When a Zn atom (bonded to 4 O; 3.77 Å from the defect) at interstitial H (charge +1; as a hydroxyl; nearest metals Ga at 2.5 Å, Zn at 2.5 Å, Zn at 2.8 Å, Ga at 3.0 Å and Zn at 3.3 Å) in amorphous Ga-Zn-O with Ga:Zn = 1:2 is calculated with r2SCAN (remark: not checked against measurements; a learned potential made the glass; includes a lasting rearrangement of the glass; without the cell's charged background, about 0.2 eV higher per unit of positive charge; with the core hole its sign may differ), the initial-state Zn 1s binding-energy shift (relative to its element's mean in the defect-free film) is -0.46 eV and the initial-state Zn 1s binding-energy shift (relative to the same atom without the defect) is 0.07 eV.
We ran r2SCAN on a Zn atom (with a share of the trapped electrons; neighbours O at 1.93 and 1.96 Å; nearest metal Zn at 2.51 Å; 1.59 Å from the defect) at an O vacancy with one H 2.7 Å away (charge -1; as H on metal; the missing O was bonded to 4 Zn; the metals nearest to the vacant site are Zn at 1.6 Å, Zn at 1.7 Å, Zn at 1.7 Å, Zn at 2.8 Å and Zn at 3.1 Å) in amorphous In-Zn oxide (In:Zn = 1:5) (remark: not checked against measurements; a learned potential made the glass; metals trap two of the electrons, and in HSE06 such forms are almost never as stable as charge +1; without the cell's charged background, about 0.2 eV higher per unit of positive charge; with the core hole its sign may differ) and found that its initial-state Zn 1s binding-energy shift (relative to its element's mean in the defect-free film) is 1.15 eV and its initial-state Zn 1s binding-energy shift (relative to the same atom without the defect) is 0.90 eV.
When a Zn atom (bonded to 5 O; 2.29 Å from the defect) at an O vacancy with one H 3.7 Å away (charge -1; as H on metal; the missing O was bonded to 1 Ga and 3 Zn; the metals nearest to the vacant site are Ga at 1.3 Å, Ga at 1.7 Å, Zn at 2.3 Å, Zn at 3.3 Å and Zn at 3.4 Å) in amorphous oxide with a metal composition of In:Ga:Zn = 1:3:6 is calculated with r2SCAN (remark: not checked against measurements; a learned potential made the glass; metals trap two of the electrons, and in HSE06 such forms are almost never as stable as charge +1; without the cell's charged background, about 0.2 eV higher per unit of positive charge; with the core hole its sign may differ), the initial-state Zn 1s binding-energy shift (relative to its element's mean in the defect-free film) is 0.04 eV and the initial-state Zn 1s binding-energy shift (relative to the same atom without the defect) is -0.13 eV.
When a Zn atom (bonded to 5 O; 3.52 Å from the defect) at interstitial H (charge +1; as a hydroxyl; nearest metals Zn at 2.4 Å, Zn at 2.5 Å, Zn at 2.6 Å, Zn at 2.8 Å and Zn at 2.8 Å) in amorphous Ga-Zn oxide (Ga:Zn = 1:5) is calculated with r2SCAN (remark: not checked against measurements; a learned potential made the glass; without the cell's charged background, about 0.2 eV higher per unit of positive charge; with the core hole its sign may differ), the initial-state Zn 1s binding-energy shift (relative to its element's mean in the defect-free film) is 0.03 eV and the initial-state Zn 1s binding-energy shift (relative to the same atom without the defect) is -0.04 eV.